First-principles data

ZnFeCrO4 [Imma]
functional: r2SCAN+U
Zn–O nearest-neighbor distance: 1.96 Å
Cr–O nearest-neighbor distance: 1.99 Å
Fe–O nearest-neighbor distance: 2.02 Å

EuCu4P3 [P4/mmm]
functional: r²SCAN
distance between nearest phosphorus atoms: 2.27 Å
Cu–P nearest-neighbor distance: 2.38 Å
Eu–P nearest-neighbor distance: 3.05 Å

NbNdNaKO5 [P4/nmm]
functional: r²SCAN
Nb–O nearest-neighbor distance: 1.84 Å
Na–O nearest-neighbor distance: 2.26 Å
Nd–O nearest-neighbor distance: 2.48 Å
K–O nearest-neighbor distance: 2.88 Å

LaCoPO [P4/nmm]
functional: r²SCAN
Co–P nearest-neighbor distance: 2.22 Å
La–O nearest-neighbor distance: 2.35 Å

CdAg2SiO4 [I-4]
functional: r²SCAN
Si–O nearest-neighbor distance: 1.64 Å
Cd–O nearest-neighbor distance: 2.19 Å
Ag–O nearest-neighbor distance: 2.35 Å

olivine-type SnCa2S4
functional: r2SCAN+rVV10
Sn–S nearest-neighbor distance: 2.37 Å
Ca–S nearest-neighbor distance: 2.78 Å

SrSb2F12 [P-1]
functional: r2SCAN+rVV10
Sb–F nearest-neighbor distance: 1.85 Å
Sr–F nearest-neighbor distance: 2.61 Å

ZnGdPO [R-3m]
functional: r²SCAN
Gd–O nearest-neighbor distance: 2.29 Å
Zn–P nearest-neighbor distance: 2.37 Å

Cs2MnV2O6Cl2 [Cmm2]
functional: r2SCAN+U
V–O nearest-neighbor distance: 1.62 Å
Mn–O nearest-neighbor distance: 2.03 Å
Mn–Cl nearest-neighbor distance: 2.44 Å
Cs–O nearest-neighbor distance: 3.27 Å

Ce(H2PO2)3·H2O [P-1]
functional: r2SCAN+rVV10
H–O nearest-neighbor distance: 0.98 Å
H–P nearest-neighbor distance: 1.41 Å
P–O nearest-neighbor distance: 1.51 Å
Ce–O nearest-neighbor distance: 2.41 Å

NbO(PO4) [Pna21]
functional: r²SCAN
P–O nearest-neighbor distance: 1.52 Å
Nb–O nearest-neighbor distance: 1.89 Å

Cu2Y2O2SeS [P4mm]
functional: r²SCAN
Y–O nearest-neighbor distance: 2.23 Å
Cu–S nearest-neighbor distance: 2.36 Å
Cu–Se nearest-neighbor distance: 2.54 Å

Nb4N5 [I4/m]
functional: r²SCAN
Nb–N nearest-neighbor distance: 2.08 Å

BaO4 [C2/c]
functional: r²SCAN
distance between nearest oxygen atoms: 1.28 Å
Ba–O nearest-neighbor distance: 2.75 Å

MgNaBO3 [C2/c]
functional: r²SCAN
B–O nearest-neighbor distance: 1.38 Å
Mg–O nearest-neighbor distance: 2.07 Å
Na–O nearest-neighbor distance: 2.50 Å

ZrK2O3 [Pnma]
functional: r²SCAN
Zr–O nearest-neighbor distance: 1.91 Å
K–O nearest-neighbor distance: 2.66 Å